DFT results

crystal & space group & theory & interband ε2 (0.5 eV) & interband ε2 (0.75 eV) & interband ε2 (1 eV) & interband ε2 (1.25 eV) & interband ε2 (1.5 eV) & interband ε2 (2 eV) \\
\hline
Co$_4$AgGa$_5$ & P4/mmm & r²SCAN & 30 & 27 & 25 & 25 & 20 & 17 \\
Ag$_4$Zn$_4$Al & I4/mmm & r²SCAN & 53 & 64 & 41 & 29 & 23 & 18 \\